Calculated properties

- a-InGaZnO4 (cooling rate 270 K/ps), O atom (bonded to 1 In, 1 Ga and 1 Zn; 3.90 Å from the defect) at an O vacancy (charge 0; the missing O was bonded to 1 In and 2 Zn; nearest metals Zn at 1.7 Å, Zn at 1.7 Å, In at 2.5 Å, Ga at 3.6 Å and Zn at 3.6 Å): LAK on r2SCAN geometries (remark: such values missed their lab check; a learned potential made the glass) ¹⁷O quadrupolar coupling constant C_Q 3.02 MHz
- amorphous In-Ga-Zn-O (In:Ga:Zn = 4:2:3), O atom (bonded to 2 In, 1 Ga and 1 Zn; 3.91 Å from the defect) at an O vacancy (charge 0; the missing O was bonded to 2 In and 1 Ga; nearest metals Ga at 1.6 Å, In at 1.8 Å, In at 1.9 Å, In at 3.1 Å and Ga at 3.3 Å): HSE06 on r2SCAN geometries (remark: such values missed their lab check; a learned potential made the glass) ¹⁷O quadrupolar coupling constant C_Q 2.46 MHz
- amorphous In-Ga-Zn-O (In:Ga:Zn = 3:1:2), O atom (bonded to 1 Ga and 3 Zn; 3.12 Å from the defect) at an O vacancy (charge 0; the missing O was bonded to 2 In, 1 Ga and 1 Zn; nearest metals Ga at 1.5 Å, In at 1.9 Å, Zn at 2.0 Å, In at 2.6 Å and Ga at 3.0 Å): HSE06 on r2SCAN geometries (remark: such values missed their lab check; a learned potential made the glass; the sign means little, as η is near 1) ¹⁷O quadrupolar coupling constant C_Q 3.10 MHz
- amorphous In-Ga-Zn oxide (In:Ga:Zn = 2:1:3), O atom (bonded to 2 In and 2 Zn; to 2 In and 1 Zn without the defect; 3.13 Å from the defect) at an O vacancy holding one H (charge +1; as H on metal; the missing O was bonded to 2 In and 2 Zn; nearest metals In at 1.9 Å, Zn at 1.9 Å, In at 2.4 Å, Zn at 2.4 Å and Zn at 3.7 Å): LAK on r2SCAN geometries (remark: such values missed their lab check; a learned potential made the glass; the sign means little, as η is near 1) ¹⁷O quadrupolar coupling constant C_Q -3.10 MHz
- amorphous In-Ga-Zn oxide (In:Ga:Zn = 2:1:1), O atom (bonded to 3 In and 1 Ga; 2.66 Å from the defect) at interstitial H (charge -1; as a hydroxyl; nearest metals Ga at 2.4 Å, In at 2.7 Å, In at 2.9 Å, Zn at 2.9 Å and In at 3.1 Å): r²SCAN (remark: such values missed their lab check; a learned potential made the glass; the structure isn't a minimum in HSE06; it may ionize in a larger cell; metals trap two of the electrons, and in HSE06 such forms are almost never as stable as charge +1; includes a lasting rearrangement of the glass) ¹⁷O quadrupolar coupling constant C_Q -2.72 MHz, η (EFG) 0.55
- amorphous In-Ga-O with In:Ga = 3:1, O atom (bonded to 2 In and 1 Ga; 2.27 Å from the defect) at an O vacancy (charge 0; the missing O was bonded to 3 In and 1 Ga; nearest metals Ga at 1.5 Å, In at 1.8 Å, In at 2.4 Å, In at 3.3 Å and Ga at 3.3 Å): LAK on r2SCAN geometries (remark: such values missed their lab check; a learned potential made the glass) ¹⁷O quadrupolar coupling constant C_Q 5.43 MHz
- amorphous In-Ga-Zn-O (In:Ga:Zn = 5:1:6), O atom (bonded to 2 In, 1 Ga and 1 Zn; to 1 In, 1 Ga and 1 Zn without the defect; 2.81 Å from the defect) at an O vacancy (charge 0; the missing O was bonded to 1 In, 1 Ga and 1 Zn; nearest metals Ga at 1.5 Å, Zn at 1.7 Å, In at 2.4 Å, Zn at 3.2 Å and In at 3.7 Å): HSE06 on r2SCAN geometries (remark: such values missed their lab check; a learned potential made the glass) ¹⁷O quadrupolar coupling constant C_Q -3.40 MHz
- amorphous Ga2O3 (a-Ga2O3), O atom (bonded to 4 Ga; to 3 Ga without the defect; 3.08 Å from the defect) at an O vacancy (charge 0; the missing O was bonded to 4 Ga; nearest metals Ga at 1.4 Å, Ga at 2.0 Å, Ga at 2.1 Å, Ga at 2.2 Å and Ga at 3.4 Å): HSE06 on r2SCAN geometries (remark: such values missed their lab check; a learned potential made the glass) ¹⁷O quadrupolar coupling constant C_Q 4.10 MHz
- amorphous In-Ga-Zn-O (In:Ga:Zn = 1:3:2), O atom (neighbours Ga at 1.83 Å (which has 4 O), Ga at 1.84 Å (4 O), Zn at 2.08 Å (5 O); 2.86 Å from the defect) at an O vacancy holding one H (charge -1; as H on metal; the missing O was bonded to 1 In and 2 Ga; nearest metals Ga at 1.8 Å, Ga at 2.0 Å, Ga at 2.8 Å, In at 3.0 Å and Zn at 3.3 Å): r²SCAN (remark: such values missed their lab check; a learned potential made the glass; metals trap two of the electrons, and in HSE06 such forms are almost never as stable as charge +1; includes a lasting rearrangement of the glass) ¹⁷O quadrupolar coupling constant C_Q -5.15 MHz, η (EFG) 0.56
- amorphous Ga-Zn-O with Ga:Zn = 1:2, O atom (bonded to 4 Zn at 1.95 to 2.02 Å), non-defective cell, melt-quench realization 2: HSE06 on r2SCAN geometries (remark: such values missed their lab check; a learned potential made the glass) ¹⁷O quadrupolar coupling constant C_Q 4.10 MHz
- amorphous In-Ga-Zn-O (In:Ga:Zn = 2:2:1), O atom (bonded to 2 In and 1 Ga at 1.84 to 2.13 Å), non-defective cell, melt-quench realization 7: HSE06 on r2SCAN geometries (remark: such values missed their lab check; a learned potential made the glass) ¹⁷O quadrupolar coupling constant C_Q 6.26 MHz
- amorphous In-Ga-O with In:Ga = 1:1, O atom (bonded to 1 In and 2 Ga at 1.81 to 2.12 Å), non-defective cell, melt-quench realization 3: r²SCAN (remark: such values missed their lab check; a learned potential made the glass) ¹⁷O quadrupolar coupling constant C_Q 4.82 MHz, η (EFG) 0.30